Computed values

## Y<sub>2</sub>NiAs<sub>2</sub> (#194), Sc at the Y position (ScY), 1 in 12
HSE06 results
electronic DOS in a window of about ±0.4 eV centered on the Fermi energy: 0.162 states/eV per atom

## Li<sub>2</sub>Ga<sub>22</sub>Ge<sub>3</sub> (#1), far pair
LDA results
electronic DOS in a window of about ±0.4 eV centered on the Fermi energy: 0.369 states/eV per atom

## CsScTl<sub>2</sub>Cl<sub>6</sub> (#146), neutral Cl vacancy (VCl) (site 2 of 2), 30-atom cell
EV93 results
total magnetic moment per cell: 1.001 μB
max. atomic spin moment m<sub>s</sub>: 0.317 μB

## TiMo4S8Se2, sheet
r2SCAN results
remark: doubtful
ionization potential (IP): 5.92 eV